Crystal & Symmetry & System & Method & Remark & Result \\
\hline
triclinic La$_4$Co$_3$MnO$_{12}$(0 0 1) surface & P-1 & half a layer of O termination above 2 Co & DFT-r2SCAN & - & E$_{vac}$ − E$_F$ 4.7 eV \\
epsilon-Cu$_3$Sn & Cmcm & diffusion of interstitial Cu, path: the easiest & r²SCAN on a learned potential's paths & - & activation barrier for hopping 0.06 eV \\
rhombohedral SrCaPdZn & R3m & - & r²SCAN+rVV10 & - & single-layer thickness (outermost atoms, center to center) 3.76 Å; strain ε of the layer when freed from the bulk 0.7 %; interlayer spacing in the crystal 7.44 Å; minimum interatomic separation between neighbouring layers 4.34 Å \\
phenacite-type Ge$_3$N$_4$(11-20) surface & - & half a layer of N termination above Ge, from the bulk band edges & DFT-r2SCAN & - & E$_{vac}$ − E$_{CBM}$ 3.7 eV \\
CrB-type SrGe(0 1 0) surface & Cmcm & Sr termination above Ge & DFT-r2SCAN & - & E$_{vac}$ − E$_F$ 1.9 eV \\
Ca5Au2 & C2/c & neutral Ca vacancy, site 8f at 0.22 0.08 0.32, Ca-rich & DFT-r2SCAN & - & formation energy 1.4 eV \\
beta-Ga$_2$O$_3$ & - & complex formed by Al at the Ga position and a vacancy on the Ga sublattice ($\mathrm{Al_{Ga}}$–$\mathrm{V_{Ga}}$) & DFT-HSE06 & Al_Ga–v_Ga(+1) can rearrange into a lower defect; Al_Ga–v_Ga can rearrange into a lower defect & donor level (1+/0) above E$_v$ 0.90 eV; donor level (1+/0) below E$_c$ 3.28 eV \\
rutile SnO2 & P42/mnm & Al on Sn's site next to Zn on Sn's site & DFT-HSE06 & - & pair binding energy for n-type limit, E$_F$ = E$_c$ (isolated defects minus complex) -0.71 eV \\